compound	symmetry	system	theory	result
HfTiSe₂Te₂	No. 156	+2% biaxial strain in the (0001) plane	r²SCAN	N(E) within ~0.2 eV of EF 0.234 states/eV per atom
Sc2CuGa	P4/mmm	-	r²SCAN	N(E) within ~0.2 eV of EF 0.718 states/eV per atom; direction-averaged ωp 4.529 eV; intraband plasma frequency ωp (E ∥ ab) 4.493 eV; Drude plasma energy ħω_p along the c axis 4.600 eV; ρ0λ averaged over transport directions 11.58 10⁻¹⁶ Ω m²; ρλ perpendicular to the c-axis 11.68 10⁻¹⁶ Ω m²